[ωB97M-V//ωB97X-D3(BJ)] electron-induced heterolytic cleavage ScI2(OH) → ScI(OH)⁺ + I⁻ in the gas phase (remark: not checked against measurements): 0 K thermochemical threshold energy = 7.25 eV
[r2SCAN+rVV10//rev-vdW-DF2] an adlayer of NH2 on Al-terminated γ-TiAl(110), 1.37 nm² cell (remark: not checked against measurements; at best metastable in rev-vdW-DF2; a forced packing, past saturation; the slab's lower magnetic state isn't used): average formation energy per adsorbed species at 17.5 per square nanometre, relative to NH3 and H2 in the gas phase = -0.10 eV
[transition-state theory on rev-vdW-DF2//r2SCAN+rVV10] otherwise H-covered Si(001)-2×1, with its top three layers of Ge, reaction Cl* + H* → HCl(g) (recombinative desorption; both atoms leave one Ge atom) with both atoms from the first of two neighbouring top atoms that aren't dimerised (GeH-Cl and GeH-H), A = 2.36 nm² per surface cell (remark: r2SCAN+rVV10 missed its lab check on barriers): log k (base 10, s⁻¹), 400 °C = 2.5, log k (base 10, s⁻¹), 600 °C = 5.1, log k (base 10, s⁻¹), 800 °C = 6.8, log k (base 10, s⁻¹), 1000 °C = 7.9
[rev-vdW-DF2//r2SCAN+rVV10] α-AlF3(01-12) with one added AlF3 unit, reaction Al* + 3 F* + 3 HI(g) → AlI3(g) + 3 HF(g) at the added Al atom (originally bonded to 5 F), 1.92 nm² cell (remark: r2SCAN+rVV10 missed its lab check on which materials etch): ΔE_overall per atom removed = 3.86 eV
[B3LYP-D4/C-PCM] first transition state in the aqueous cleavage of the Si-O bond of Si(OH)3-OAs(OH)2 (a cluster model of arsenic-doped oxide) by F⁻, 3 further explicit waters, etchant at 1 mol/L, associative path; at this point: Si-F forms: distance between the central Si and the leaving O = 1.649 Å, magnitude of the imaginary frequency ν‡ = 164 cm-1, d(Si–F) of the forming bond = 2.153 Å, entering group–reaction centre–leaving group angle = 83 deg
[rev-vdW-DF2 with HSE06 band edges] zinc-blende AlAs (space group F-43m), interstitial Cu, with the pure elements as reservoirs (remark: a lower state may be missing; not checked against measurements): defect formation energy at mid-gap = 1.32 eV, most stable charge state with the Fermi level at midgap = 1 e
[optB88-vdW//rev-vdW-DF2] elementary step Ta(CH3)3(NH3)Cl2(ad) → Ta(CH3)2(NH3)Cl2(ad) + CH3(ad) on ε-TaN(10-11) terminated by N atoms (remark: the same calculation in rev-vdW-DF2 missed its lab check; the barrier may be far too high, as the path may not begin at the reactant's lowest pose): intrinsic activation energy of the surface step, from the adsorbed reactant = 0.65 eV
[transition-state theory on optB88-vdW//r2SCAN+rVV10] amorphous TiO2 surface with an OH density of 4.1 nm⁻², reaction O-H* + Ru(acac)3 → O-Ru(acac)2* + Hacac (Ru(acac)3 = tris(acetylacetonato)ruthenium), 1.46 nm² supercell, gas pressure 10 Pa (remark: r2SCAN+rVV10 missed its lab check on sticking probabilities; a lower, reacted state exists; an upper limit; one patch of a glass that a learned potential made; the saddle covers only part of the step): base-10 logarithm of the per-site net rate in s⁻¹ at 150 °C, assuming no competing reactions = -2.0, base-10 logarithm of the per-site net rate in s⁻¹ at 250 °C, assuming no competing reactions = -0.5, base-10 logarithm of the per-site net rate in s⁻¹ at 350 °C, assuming no competing reactions = -1.0, base-10 logarithm of the per-site net rate in s⁻¹ at 450 °C, assuming no competing reactions = -1.5
[rev-vdW-DF2] Si2H6(a) → SiH3SiH2(a) + H(a) on the Ir(111) surface with a preadsorbed fluorine density of 7.8 atoms/nm², in-plane cell area 1.03 nm² (remark: this method missed its lab check on clean surfaces' barriers; no saddle was found on the path; a reactant or product has no intact minimum; further bonds break past the saddle): apparent barrier along the proposed path, referenced to the gas-phase reactant = -1.00 eV
[r2SCAN] a-Ga-Zn-O (cation ratio Ga:Zn = 1:5), O atom (bonded to 4 Zn; 3.26 Å from the defect) at interstitial H (charge -1; as a hydroxyl; nearest metals Zn at 2.4 Å, Zn at 2.4 Å, Zn at 2.6 Å, Zn at 2.6 Å and Zn at 3.3 Å) (remark: such values missed their lab check; a learned potential made the glass; it may ionize in a larger cell; metals trap two of the electrons, and in HSE06 such forms are almost never as stable as charge +1; includes a lasting rearrangement of the glass): ¹⁷O QCC (C_Q) = 1.79 MHz, EFG asymmetry parameter η = 0.47
[r2SCAN on r2SCAN+rVV10 geometries] Si_Hf at the 180° domain wall on (110) in polar orthorhombic Hf0.5Zr0.5O2 (space group Pca2_1), with the tetragonal pattern reversed and the polar layers in register, cations ordered in planes that alternate along c, charge 0, defect at (0, 0, 0) of the non-polar parent's cell, one defect per 74 Å² of wall, wall moving with oxygen crossing the cation plane (remark: not checked against measurements; depends on the cell's width): maximum cumulative energy rise as the domain wall passes the defect, easier direction = 0.864 eV, overall activation energy for the domain wall to cross the defect, harder direction = 1.092 eV, ΔE‡ for motion of the undefected domain wall, same area of wall = 0.262 eV
[rev-vdW-DF2] AlCl3* dissociation to AlCl2* and Cl* on the Al/Ni-terminated NiAl(110) surface at a preadsorbed Al coverage of 12.8 nm⁻², in-plane cell area 0.94 nm² (remark: this method missed its lab check on clean surfaces' barriers; the barrier may be too high, as the path starts above the reactants' lowest state; the surface itself rearranges): intrinsic activation energy of the surface step, from the adsorbed reactant = 0.51 eV, TS energy vs. gas-phase reactant = -1.14 eV, transition-state energy relative to that on the clean surface, both referenced to the gas phase = 0.20 eV
[LAK on r2SCAN geometries] amorphous InGaZnO4 (a-InGaZnO4), Zn atom (bonded to 5 O; to 6 O without the defect; 2.32 Å from the defect) at an O vacancy holding one H (charge +1; as H on metal; the missing O was bonded to 2 In, 1 Ga and 1 Zn; nearest metals Ga at 2.0 Å, In at 2.3 Å, Zn at 2.3 Å, In at 2.4 Å and Zn at 3.3 Å) (remark: such values missed their lab check; a learned potential made the glass): ⁶⁷Zn NMR quadrupolar coupling parameter C_Q = 16.2 MHz
[HSE06 ΔSCF on r2SCAN geometries] non-crystalline In–Ga–Zn oxide with [In]:[Ga]:[Zn] = 3:1:1, Ga atom (with a share of the trapped electrons; neighbours O at 1.85, 1.85, 1.89 and 1.91 Å; nearest metal In at 2.95 Å; 2.2 Å from the defect) at an O vacancy (charge 0; the missing O was bonded to 3 In and 1 Ga; nearest metals In at 2.1 Å, In at 2.1 Å, Ga at 2.2 Å, In at 2.4 Å and In at 2.6 Å) (remark: not checked against measurements; a learned potential made the glass; it may ionize in a larger cell): ΔEB(Ga 2p) with respect to the pristine-film Ga average = 0.39 eV
[HSE06] diamond (carbon), substitutional Ga (GaC), global-minimum configuration found for each charge state: formation energy relative to the unstrained crystal at -1.5% hydrostatic volume strain, defect charge 0 = 477 meV, formation energy relative to the unstrained crystal at +1.5% hydrostatic volume strain, defect charge 0 = -466 meV, change in defect formation energy at -2% biaxial strain in the (001) plane, most favorable orientation, charge state 0 = 1039 meV, change in defect formation energy at +2% biaxial strain in the (001) plane, most favorable orientation, charge state 0 = -1158 meV, formation energy at -1% strain under [110] uniaxial stress relative to the unstrained crystal, charge state 0, energetically most favourable orientation = 224 meV, formation energy at +1% strain under [110] uniaxial stress relative to the unstrained crystal, charge state 0, energetically most favourable orientation = -304 meV
[r2SCAN] an O vacancy near the interface of Al2O3 on GaN(0001), 4.8 Å into the amorphous Al2O3 from interface 1, the Ga face, (0001), of GaN against Al2O3, at a site bonded to 3 Al (remark: one site in one model; a metastable level in HSE06; not converged with the cell's size; the same calculation in HSE06 missed its lab check): (+1/0) charge transition level above the VBM of GaN = 1.13 eV